Q: What does r²SCAN give for tetragonal Zr₄GaSi (No. 97)?
A: The elastic constant (C11) is 197 GPa, the elastic constant (C12) is 72.6 GPa, the elastic constant (C13) is 82.6 GPa, the elastic constant (C33) is 219 GPa, the elastic constant (C44) is 99.7 GPa and the elastic constant (C66) is 74.4 GPa.

Q: What does r2SCAN+rVV10 give for Li2PaBr6 (P-31c)?
A: The site moments (Pa) is 0.97 μB.

Task: estimate the r2SCAN+U result for orthorhombic FrCoTiOF₅ (No. 74).
Answer: mean Bader basin volume (Fr) 40.2 Å³, mean Bader basin volume (Co) 9.1 Å³, mean Bader basin volume (Ti) 6.7 Å³, mean Bader basin volume (O) 15.1 Å³ and mean Bader basin volume (F) 14.1 Å³

Task: estimate the HSE result for monoclinic Mn₅CrO₈ (No. 12).
Answer: calculated band gap 2.5 eV